{"compound": "ScIn3GaN5", "space_group": "R3m", "system": "-2.25% biaxial strain in the (0001) plane, other dimensions held", "method": "HSE06", "mean distance to the nearest neighbour [Å]": 2.044, "shortest distance from In to its first shell of neighbours [Å]": 2.099, "longest distance from In to its first shell of neighbours [Å]": 2.148}
{"compound": "magnetite (Fe₃O₄)", "system": "+1.5% [001] uniaxial strain", "method": "PBEsol", "density of states within about 0.4 eV of the Fermi level [states/eV per atom]": 0.863, "spin polarisation near the Fermi level [%]": -93.76, "largest spin moment on one atom [μB]": 3.156, "expt.": "unstrained Fe3O4 (Fd-3m): ordered moment 3.82 μB (for Fe, A site, polarized neutron diffraction)"}
{"compound": "ordered Si₀.₅Ge₀.₅", "space_group": "#166", "method": "PBEsol", "lowest optical phonon at the zone centre (negative if imaginary) [cm⁻¹]": 54.66}
{"compound": "S1 Se1 Sn1", "space_group": "#31", "method": "r2SCAN+D3(BJ)", "remark": "without LO-TO splitting", "highest zone-center phonon [cm-1]": 324}
{"compound": "Ba2La2O5", "space_group": "C2/m", "method": "r2SCAN", "volume [Å³/atom]": 19.7}
{"compound": "ZrTi2PdO", "space_group": "I4/mcm", "method": "PBEsol", "formation energy [eV/atom]": -1.43}
{"compound": "ordered Sn₀.₅Ge₀.₂₅Si₀.₂₅", "space_group": "#25", "system": "-2.25% [010] uniaxial strain", "method": "HSE06", "density of states within about 0.2 eV of the Fermi level [states/eV per atom]": 0.019}
{"compound": "Hf1 Pt1 Rh2", "space_group": "#123", "method": "r2SCAN", "density [g/cm³]": 15.72, "mean distance to the nearest neighbour [Å]": 2.777, "lattice constant a [Å]": 3.968, "lattice constant c [Å]": 3.886, "mean distance from the Pt site to its 12 nearest neighbours [Å]": 2.787}
{"compound": "Ag1 Cd2 Fe1", "space_group": "#123", "system": "biaxially strained by +3% in the (001) plane", "method": "MACE-MPA-0 (machine-learned potential)", "remark": "without LO-TO splitting", "highest zone-center phonon [cm-1]": 175}
{"compound": "Bi2S3", "space_group": "P21/m", "method": "HSE06", "remark": "doubtful: it relaxed to a cell whose proportions differ from the given one's by over 8%", "calculated smallest direct gap [eV]": 2.162, "expt.": "Bi2S3 (Pnma): smallest direct gap 1.7 eV (electrodeposited film)"}
{"compound": "Pt3GeSi2", "space_group": "Cm", "method": "PET-OMat-S (machine-learned potential)", "formation energy [eV/atom]": -0.40}
{"compound": "CsRbSn2O3", "space_group": "R-3m", "method": "PBEsol", "calculated band gap [eV]": 0.97}
{"compound": "Ge1 Nb1 Pd1", "space_group": "#186", "system": "constrained to the HfPdGe lattice", "method": "MS2", "density of states within about 0.2 eV of the Fermi level [states/eV per atom]": 0.831}
{"compound": "Al1 Rb1 Te2", "space_group": "#140", "system": "constrained to the KAlTe₂ lattice", "method": "GW (G0W0 from r2SCAN)", "calculated band gap [eV]": 3.09}
{"compound": "In6BiSb2Te2Se", "space_group": "C2/m", "method": "r2SCAN", "density of states within about 0.4 eV of the Fermi level [states/eV per atom]": 0.344, "highest zone-centre vibration of the computed cell [cm⁻¹]": 142.8}
{"compound": "wurtzite-kesterite Ag₂ZnSiS₄", "system": "biaxially strained by +3% in the (010) plane", "method": "r2SCAN", "lowest optical phonon at the zone centre (negative if imaginary) [cm⁻¹]": 28.90, "mean electronic relative permittivity": 5.776, "long-wavelength refractive index (mean over directions)": 2.403}